Calculated properties

formula; symmetry; observed; functional; result
ordered CuGa0.5Al0.5S2; I-4, No. 82; -; Boltzmann equation in r²SCAN; "relative coherence contribution to the lattice thermal conductivity at 300 K (BTE, r2SCAN) 1.43 %; ratio of largest to smallest principal lattice thermal conductivity at 300 K from the phonon Boltzmann equation at the r²SCAN level 1.05; r2SCAN BTE phonon thermal conductivity κ_ph in the direction of poorest heat conduction at 300 K 7.97 W/(m·K); mean phonon Γ/ω at 300 K (r2SCAN BTE) 2.66 %; Tr(κ_L)/3 (r2SCAN, T = 300 K) 8.22 W/(m·K)"
SrZnAs2O7; P21/c, No. 14; -; Boltzmann equation in r²SCAN; "relative coherence contribution to the lattice thermal conductivity at 300 K (BTE, r2SCAN) 18.87 %; ratio of largest to smallest principal lattice thermal conductivity at 300 K from the phonon Boltzmann equation at the r²SCAN level 1.51; r2SCAN BTE phonon thermal conductivity κ_ph in the direction of poorest heat conduction at 300 K 1.70 W/(m·K); mean phonon Γ/ω at 300 K (r2SCAN BTE) 2.47 %; Tr(κ_L)/3 (r2SCAN, T = 300 K) 2.15 W/(m·K)"
GaAlP2; P-4m2; -; Boltzmann equation in r²SCAN+rVV10; "relative coherence contribution to the lattice thermal conductivity at 300 K (BTE, r2SCAN) 0.09 %; ratio of largest to smallest principal lattice thermal conductivity at 300 K from the phonon Boltzmann equation at the r²SCAN level 1.30; r2SCAN BTE phonon thermal conductivity κ_ph in the direction of poorest heat conduction at 300 K 44.71 W/(m·K); r2SCAN+vdW average phonon linewidth-to-frequency ratio at 300 K 0.5 %; r2SCAN BTE lattice thermal conductivity at 300 K, averaged over x, y and z 53.68 W/(m·K)"
SiSe; Cmc21, No. 36; -; Boltzmann equation in r²SCAN+D4; "relative coherence contribution to the lattice thermal conductivity at 300 K (BTE, r2SCAN) 0.67 %; r2SCAN BTE lattice thermal conductivity at 300 K, averaged over x, y and z 10.05 W/(m·K); r2SCAN+vdW average phonon linewidth-to-frequency ratio at 300 K 1.4 %; r2SCAN BTE phonon thermal conductivity κ_ph in the direction of poorest heat conduction at 300 K 1.14 W/(m·K); lattice thermal conductivity anisotropy κ_max/κ_min at 300 K (dispersion-corrected r2SCAN) 13.2"
gamma-Sn3N4; -; -; Boltzmann equation in r²SCAN; "relative coherence contribution to the lattice thermal conductivity at 300 K (BTE, r2SCAN) 1.61 %; ratio of largest to smallest principal lattice thermal conductivity at 300 K from the phonon Boltzmann equation at the r²SCAN level 1.00; r2SCAN BTE phonon thermal conductivity κ_ph in the direction of poorest heat conduction at 300 K 43.28 W/(m·K); mean phonon Γ/ω at 300 K (r2SCAN BTE) 0.69 %; Tr(κ_L)/3 (r2SCAN, T = 300 K) 43.3 W/(m·K)"
ZrSnO3; R-3, No. 148; -; Boltzmann equation in r²SCAN+rVV10; "relative coherence contribution to the lattice thermal conductivity at 300 K (BTE, r2SCAN) 2.00 %; mean phonon Γ/ω at 300 K (r2SCAN BTE) 2.10 %; r2SCAN BTE lattice thermal conductivity at 300 K, averaged over x, y and z 10.98 W/(m·K)"
AgCuCdSiTe4; I-4; -; Boltzmann equation in r²SCAN; "relative coherence contribution to the lattice thermal conductivity at 300 K (BTE, r2SCAN) 3.76 %; ratio of largest to smallest principal lattice thermal conductivity at 300 K from the phonon Boltzmann equation at the r²SCAN level 1.16; r2SCAN BTE phonon thermal conductivity κ_ph in the direction of poorest heat conduction at 300 K 1.90 W/(m·K); mean phonon Γ/ω at 300 K (r2SCAN BTE) 2.90 %; r2SCAN BTE lattice thermal conductivity at 300 K, averaged over x, y and z 2.11 W/(m·K)"
γ-TeO2; P212121, No. 19; TeO2 (paratellurite, P41212): thermal conductivity 3 W/(m K) (single crystal); Boltzmann equation in r²SCAN; "relative coherence contribution to the lattice thermal conductivity at 300 K (BTE, r2SCAN) 8.14 %; ratio of largest to smallest principal lattice thermal conductivity at 300 K from the phonon Boltzmann equation at the r²SCAN level 1.26; r2SCAN BTE phonon thermal conductivity κ_ph in the direction of poorest heat conduction at 300 K 2.33 W/(m·K); mean phonon Γ/ω at 300 K (r2SCAN BTE) 3.01 %; Tr(κ_L)/3 (r2SCAN, T = 300 K) 2.54 W/(m·K)"
BaZn(CO3)F2; P63/m, No. 176; -; Boltzmann equation in r²SCAN; "relative coherence contribution to the lattice thermal conductivity at 300 K (BTE, r2SCAN) 15.22 %; ratio of largest to smallest principal lattice thermal conductivity at 300 K from the phonon Boltzmann equation at the r²SCAN level 1.08; r2SCAN BTE phonon thermal conductivity κ_ph in the direction of poorest heat conduction at 300 K 1.83 W/(m·K); mean phonon Γ/ω at 300 K (r2SCAN BTE) 4.24 %; r2SCAN BTE lattice thermal conductivity at 300 K, averaged over x, y and z 1.88 W/(m·K)"
Ga2Si2O7; P21/c, No. 14; -; Boltzmann equation in r²SCAN; "relative coherence contribution to the lattice thermal conductivity at 300 K (BTE, r2SCAN) 3.67 %; ratio of largest to smallest principal lattice thermal conductivity at 300 K from the phonon Boltzmann equation at the r²SCAN level 1.33; r2SCAN BTE phonon thermal conductivity κ_ph in the direction of poorest heat conduction at 300 K 8.67 W/(m·K); mean phonon Γ/ω at 300 K (r2SCAN BTE) 1.48 %; r2SCAN BTE lattice thermal conductivity at 300 K, averaged over x, y and z 10.22 W/(m·K); r²SCAN κ_l,avg at T = 300 K and grain size d = 50 nm 4.5 W/(m·K)"
Li2HgSiTe4; I-42m, No. 121; -; Boltzmann equation in r²SCAN; "relative coherence contribution to the lattice thermal conductivity at 300 K (BTE, r2SCAN) 5.15 %; ratio of largest to smallest principal lattice thermal conductivity at 300 K from the phonon Boltzmann equation at the r²SCAN level 1.42; r2SCAN BTE phonon thermal conductivity κ_ph in the direction of poorest heat conduction at 300 K 1.20 W/(m·K); mean phonon Γ/ω at 300 K (r2SCAN BTE) 2.94 %; r2SCAN BTE lattice thermal conductivity at 300 K, averaged over x, y and z 1.54 W/(m·K)"
CuBe2GaTe4; I-42m, No. 121; -; Boltzmann equation in r²SCAN+rVV10; "relative coherence contribution to the lattice thermal conductivity at 300 K (BTE, r2SCAN) 0.32 %; lattice thermal conductivity anisotropy κ_max/κ_min at 300 K (dispersion-corrected r2SCAN) 1.19; smallest principal value of the lattice thermal conductivity tensor at 300 K from r²SCAN with van der Waals interactions 18.94 W/(m·K); r2SCAN+vdW average phonon linewidth-to-frequency ratio at 300 K 0.6 %; r2SCAN BTE lattice thermal conductivity at 300 K, averaged over x, y and z 21.37 W/(m·K)"